DFT results

| formula | system | method | remark | site-averaged aa component of the Ti Born effective charge tensor [e] | avg. Ti Born effective charge (BEC, bb component) [e] | Born effective charge along c averaged over all Ti ions [e] | site-averaged aa component of the O Born effective charge tensor [e] | avg. O Born effective charge (BEC, bb component) [e] | Born effective charge along c averaged over all O ions [e] |
|---|---|---|---|---|---|---|---|---|---|
| perovskite-phase SrTiO3 with Ba occupying 1 of the Sr sites in 4 formula units | stress-free, space group Pm, pseudocubic axes a ≤ b ≤ c | PBEsol on r²SCAN+rVV10 geometries | not checked against measurements; a lower form of the perovskite cell exists | 7.09 | 6.88 | 6.88 | -3.23 | -3.17 | -3.17 |
| rutile TiO2 | (101) film strained 25% of the way to the lattice of IrO2, space group P21/c, the ideal rutile cell's axes | PBEsol on r²SCAN+rVV10 geometries | not checked against measurements | 6.35 | 6.27 | 7.64 | -3.17 | -3.13 | -3.82 |